[ωB97M(2)//PBE0-D3(BJ)] gas-phase reaction Hf(OtBu)4 → Hf(OH)(OtBu)3 + Me2C=CH2 (remark: not checked against measurements): molar enthalpy of reaction, Δ_rH_m, at 298 K = 78.2 kJ mol⁻¹
[DD-RSH-CAM] 2H-WSe2 (space group P63/mmc), Pt on W's site: distance between Pt and its nearest neighbor Se in the +1 charge state = 2.42 angstrom, off-centre displacement of the Pt atom at charge +1 = 0.60 angstrom, distance between Pt and its nearest neighbor Se in the 0 charge state = 2.43 angstrom, off-centre displacement of the Pt atom at charge 0 = 0.66 angstrom, distance between Pt and its nearest neighbor Se in the -1 charge state = 2.42 angstrom, off-centre displacement of the Pt atom at charge -1 = 0.67 angstrom
[HSE06 ΔSCF on r²SCAN geometries] 4H-SiC (space group P63mc), B on C's site next to F on C's site, 4H polytype, charge +2, on the C site with 4 Si at 1.89 Å and the C site with 4 Si at 1.88 to 1.90 Å, atom: Si with 2 C at 1.82 to 1.83 Å and 1 B at 1.84 Å, 1.8 Å from the defect (remark: such values missed their lab check; the frozen core may make Si's shifts 10 to 20% too large): Si 2p BE shift referenced to the same crystallographic site in the pristine host = 0.67 eV, Si 2p core-level shift with respect to the site-averaged pristine bulk value = 0.65 eV
[r2SCAN] cubic cobalt disilicide (CoSi2) (space group Fm-3m, no. 225), Si vacancy migration, host-atom diffusion: relaxation volume in the lowest-energy state = -5.1 Å³, saddle-point relaxation volume = -3.1 Å³
[RPBE//rev-vdW-DF2] SiClOH* → SiOH* + Cl* step on ruthenium/silicon-terminated CsCl-type RuSi(110) (remark: not checked against measurements): energy of reaction with all species adsorbed separately = 0.57 eV
[DD-RSH-CAM + a hydrogenic model with r²SCAN's band mass] rhombohedral indium gallium zinc oxide (ZnInGaO4) (space group R3m, no. 160), Al dopant on a Zn site (remark: the host's gap may be too wide; this method missed its lab check): charge-state transition level (+/0) referenced to the VBM = 4.44 eV, charge-state transition level (+/0) under the CBM = 0.03 eV
[binary-encounter-Bethe (BEB) theory on Hartree-Fock orbitals with an ωB97M-V threshold] gaseous n-C3F7OCH3, name: heptafluoropropyl methyl ether (remark: not checked against measurements): total ionization cross section at an incident electron energy of 200 eV = 12.9 Å², total ionization cross section at an incident electron energy of 500 eV = 8.65 Å², total ionization cross section at an incident electron energy of 1000 eV = 5.54 Å²
[rev-vdW-DF2] elementary step H2* + F* → HF* + H* on tetragonal WSi2(112) with Si termination (remark: this method missed its lab check): transition-state energy relative to the separately adsorbed reactants = 1.69 eV
[HSE06] amorphous Al2O3 on an amorphous InGaZnO4 substrate, O atom (bonded to 1 Ga at 1.89 Å, 2 Zn at 2.05 to 2.06 Å and 1 In at 2.29 Å; 2.5 Å from the defect's centre; 5.7 Å into the amorphous InGaZnO4 from the interface) at an O vacancy (charge 0; 6.4 Å into the amorphous InGaZnO4 from the interface) in a stack (remark: one small model of the interface): IAO atomic charge of oxygen in the electronic ground state = -1.03 e
[ωB97M-V/C-PCM//B3LYP-D4] the aqueous cleavage of the Si-H bond of Si-H at a corner of a ten-atom cage cut from silicon and capped with H, as on a (111) face (a cluster model of silicon) by HF, 3 further explicit waters, etchant at 1 mol/L, direct path with no adduct (remark: this method missed its lab check): Δ‡G at 25 °C (greatest increase from the reactants or any preceding local minimum) = 135.3 kJ mol⁻¹, per-bond log10 TST rate (rate in s⁻¹) for 1 M etchant at T = 25 °C = -10.9
[r²SCAN+rVV10] (3-aminopropyl)triethoxysilane adsorbed on Ru(0001), with a full layer of H in fcc hollows, coverage 0.63 per nm², reacted: SiC9H24NO3 (with H from the surface, unbound) (remark: not checked against measurements; other products may be lower): reaction energy for chemisorption from the gas, with reaction at the surface (negative = exothermic) = -1.42 eV
[r²SCAN+rVV10] CF3 on α-cristobalite SiO2(101) with 2.4 trimethylsiloxy and 2.4 OH groups per nm², molecularly adsorbed at 0.61 per nm² (remark: one of several forms of this termination; at best metastable, as a reacted form is lower in r2SCAN+rVV10): smallest interatomic distance between non-bonded adsorbate F and surface H atoms = 2.24 angstrom, largest change in carbon-fluorine bond length on adsorption = 0.005 angstrom
[HSE06 on r²SCAN geometries] amorphous In-Ga-Zn oxide (In:Ga:Zn = 5:1:3), In atom (bonded to 5 O; 3.78 Å from the defect) at an O vacancy holding one H (charge +1; as H on metal; the missing O was bonded to 3 In and 1 Zn; nearest metals Zn at 1.6 Å, In at 2.1 Å, In at 2.6 Å, Zn at 3.0 Å and In at 3.0 Å) (remark: such values missed their lab check, which had only other elements; a learned potential made the glass): ¹¹⁵In nuclear quadrupole coupling constant (C_Q) = -231 MHz
[rev-vdW-DF2] decomposition of surface-bound BHCl2 to surface-bound BHCl and chlorine adatom on W(110) (remark: this method missed its lab check): activation energy from the adsorbed reactant = 0.08 eV, energy of the activated complex relative to the reactant in the gas phase = -2.39 eV
[scalar-relativistic LDA] an isolated pair of neutral B and Co atoms, lowest electronic state found, classical scattering by the repulsive part of the potential, by centre-of-mass energy (remark: not checked against measurements): momentum transfer cross-section σmt at a collision energy of 100 eV = 1.67 Å², momentum transfer cross-section σmt at a collision energy of 300 eV = 0.972 Å², momentum transfer cross-section σmt at a collision energy of 1000 eV = 0.434 Å², momentum transfer cross-section σmt at a collision energy of 3000 eV = 0.176 Å²
[r2SCAN] Si at the coincidence interface of Rh(111) with Si-terminated 3C-SiC(111), one impurity atom per 0.75 nm², near-coincidence match of 4:3 surface cells, in-plane rotation 30°, misfit accommodated by straining SiC 0.7% and 0.7% (remark: not checked against measurements; an idealized interface, with no sites tried inside the SiC; the conductor would break within itself first; includes a transfer of charge that parted faces wouldn't have): surface segregation energy, substitutional solute in bulk Rh to the SiC fracture surface, negative if bound = 0.45 eV
[harmonic transition-state theory on RPBE//rev-vdW-DF2] reaction Co(Cp)* → Co* + (Cp)* on Co/Si-terminated CoSi(100) (remark: a much lower path may exist; DFT didn't follow the whole path): log10 of the forward rate constant in s⁻¹ at 200 °C = -9.6, log10 of the forward rate constant in s⁻¹ at 300 °C = -5.5, log10 of the forward rate constant in s⁻¹ at 400 °C = -2.7, log10(k_rev/s⁻¹) at 300 °C, per site at unit coverages = 8.2
[r²SCAN-D4/SMD//B3LYP-D4 with no outer waters] aqueous equilibrium [MoO3(OH)]⁻ + C2H4O3 ⇌ [MoO2(C2H2O3)(OH)(H2O)]⁻, ligand, in any protonation state: glycolate (remark: not checked against measurements, and ωB97M-V/SMD's mean absolute error on binding constants is 8.1 log units): common logarithm of the reaction equilibrium constant at 25 °C = 3.0
[r²SCAN+rVV10//PBE0-D3(BJ)] gas-phase reaction SiF(CH3)3 → Si(CH2)(CH3)2 + HF (remark: not checked against measurements): 298 K enthalpy of reaction = 374.1 kJ mol⁻¹
[transition-state theory on rev-vdW-DF2//r²SCAN+rVV10 (no better than guessing on published processes)] bare TiN(100) versus amorphous SiO2 with 4.1 OH per nm², initial uptake of tricarbonyl(trimethylenemethane)ruthenium after the inhibitor ethanol (100 Pa; a layer with a one-molecule gap in each cell wherever it stays), precursor at 10 Pa (remark: this method missed its lab check on sticking probabilities; first steps on ideal surfaces, not a film's selectivity; one patch of a glass that a learned potential made; the limits are for a further step that takes 1 s or no time; the reference surface relaxed to a lower form; the slab has a lower form; this approach missed its lab check on selectivity; uptake on TiN(100) may be too low): lower limit of log10 of the uptake rate on TiN(100) over that on SiO2 at 150 °C = -24.4, lower limit of log10 of the uptake rate on TiN(100) over that on SiO2 at 250 °C = -22.2, lower limit of log10 of the uptake rate on TiN(100) over that on SiO2 at 350 °C = -20.6, upper-bound log10 uptake-rate ratio TiN(100)/SiO2 at 150 °C = -15.5, upper-bound log10 uptake-rate ratio TiN(100)/SiO2 at 250 °C = -10.5, upper-bound log10 uptake-rate ratio TiN(100)/SiO2 at 350 °C = -6.9
[LC-ωPBE-D3(BJ)/SMD//B3LYP-D4] oxidative attack of H2O2 on the Si–Ge bond of the SiH(GeH3)(SiH3)–GeH3 cluster model of SiGe in water, extra explicit H2O: 3, etchant: 1 mol/L, reaction type: multistep oxidation (remark: this method missed its lab check): Gibbs free energy of association of the separated reactants into the reactant complex at 25 °C = 28.3 kJ mol⁻¹, ΔG(separated reactants → intermediate adduct) at 25 °C = 114.0 kJ mol⁻¹, Gibbs energy of the second transition state relative to the separated reactants (Ge-O forms, Si-Ge breaks, O-O breaks and 2 H transfers, 25 °C) = 158.2 kJ/mol, ΔG(separated reactants → product complex) at 25 °C = -377.2 kJ mol⁻¹
[r²SCAN+rVV10] H/Si(001)-(2×1), H-covered everywhere but the reaction site, reaction GeCl4(g) → GeCl3* + Cl* (dissociative adsorption; GeCl3 goes to the Ge atom and Cl to the Si atom) at the two atoms of one dimer (bare Si and bare Ge), periodic surface cell, 2.36 nm²: ZPE contribution to the surface reaction barrier Ea, referenced to the adsorbed reactant = 0.00 eV, zero-point correction to ETS, with the separated reactants as the zero of energy = 0.00 eV, ΔE_ZPE of adsorption, prior to reaction = 0.01 eV, ΔZPE of reaction (separated reactants → product) = 0.03 eV
[ωB97X-D3(BJ)] gaseous MoCp(allyl)(CO)2⁻, doublet, rearranged, anion of: (allyl)dicarbonyl(cyclopentadienyl)molybdenum: distance between the closest pair of molybdenum and carbon atoms = 1.924 angstrom
[r²SCAN + SOC] hexagonal Ni12Y2P7 (space group P-6, no. 174), r2SCAN-relaxed structure: G/A (ballistic) across (0001) = 0.411 ×10¹⁵ S/m², G/A (ballistic) across (10-10) = 0.165 ×10¹⁵ S/m², G/A (ballistic) across (11-20) = 0.166 ×10¹⁵ S/m², G/A (ballistic) across (10-11) = 0.383 ×10¹⁵ S/m²
[r²SCAN + Boltzmann transport with a constant relaxation time] Zr2Zn (space group I4/mmm), r2SCAN structure (remark: this method missed its lab check on Hall coefficients for a constant mean free path; the lattice has imaginary phonons at 295 K in one or more functionals): initial slope dρ_H/dB of the ordinary Hall resistivity for B ∥ a at 295 K (negative if electron-like) = -2.82 ×10⁻¹⁰ m³/C, initial slope dρ_H/dB of the ordinary Hall resistivity at 295 K for B ∥ c (negative if electron-like) = -2.76 ×10⁻¹⁰ m³/C, orientation-averaged normal Hall coefficient at 295 K (low field, negative for n-type conduction) = -2.80 ×10⁻¹⁰ m³/C
[binary-encounter-Bethe (BEB) theory on Hartree-Fock orbitals with an ωB97M-V threshold] gaseous Ta(NtBu)(NH2), name: amido(tert-butylimido)tantalum (remark: not checked against measurements; Hartree-Fock's electronic state may differ from DFT's): total ionization cross section at an incident electron energy of 8 eV = 0.727 Å², total ionization cross section at an incident electron energy of 10 eV = 1.61 Å², total ionization cross section at an incident electron energy of 12 eV = 2.75 Å², total ionization cross section at an incident electron energy of 15 eV = 4.90 Å², total ionization cross section at an incident electron energy of 20 eV = 9.32 Å², total ionization cross section at an incident electron energy of 30 eV = 15.4 Å²
[transition-state theory on r²SCAN+rVV10] a-Al2O3 (7.2 OH/nm²), reaction MoF6 → MoF5* + F* at a full inhibitor layer of acetic acid (bound by AcOH + OH* → C2H3O2* + H2O; 5.4 per nm²), less one molecule per cell,, 1.11 nm² surface unit cell, gas-phase pressure of 10 Pa (remark: not checked against measurements; one patch of a glass that a learned potential made; other bonds change too; the product can fall back, so it assumes a further step that takes 1 s; the reference layer relaxed to a lower form; the slab has a lower form; with estimated vibrations): lg(r_net / s⁻¹) per site, competing pathways excluded, T = 250 °C = -20.6, lg(r_net / s⁻¹) per site, competing pathways excluded, T = 400 °C = -18.9, lg(r_net / s⁻¹) per site, competing pathways excluded, T = 550 °C = -17.7
[r2SCAN] an extra Bi atom in organosilicate glass (SiCOH) with CH2 as a quarter of its bridges, charge +3, Fermi level at mid-gap, mean over cells' lowest sites (remark: not checked against measurements; the glass is a bond-switching model): heat of solution relative to bulk Bi = 8.90 eV, solution energy relative to an isolated Bi atom = 6.62 eV
[HISS] substitutional F on the O site in amorphous In-Ga-O (In:Ga = 1:1), O site, originally CN = 3 with r(O–Ga) = 1.84, 1.84 Å and r(O–In) = 2.18 Å (remark: a learned potential made the glass; not checked against measurements; one site in one model): charge-state transition level (+/-) under the CBM = -0.35 eV
[r2SCAN] c-silicon, substitutional Ge dopant complexed with a H interstitial, in the q = +1 charge state (remark: such values missed their lab check; one k-point can split like atoms by about 0.3 eV; the frozen core may make Si's shifts 10 to 20% too large): initial-state Si 2p core-level shift ΔEB with respect to the perfect crystal for the atom at 4.3 Å from the defect centre = 0.31 eV
[r²SCAN+rVV10//rev-vdW-DF2] reaction Al(Cp)* → Al* + (Cp)* on Al/Co-terminated CoAl(110) (remark: this method puts whole depositions too far uphill; the slab's lower magnetic state isn't used): energy of reaction with all species adsorbed separately = 0.35 eV
[detailed balance with unit sticking on optB88-vdW//rev-vdW-DF2] CO2 adsorbed on the Si-terminated NbSi2(10-12) surface (remark: the same calculation in rev-vdW-DF2 missed its lab check on binding energies; the surface itself rearranges; some starts fell apart, so it may be short-lived): log10 k_des (s⁻¹) at 200 °C = 9.1, log10 k_des (s⁻¹) at 300 °C = 10.3, log10 k_des (s⁻¹) at 400 °C = 11.1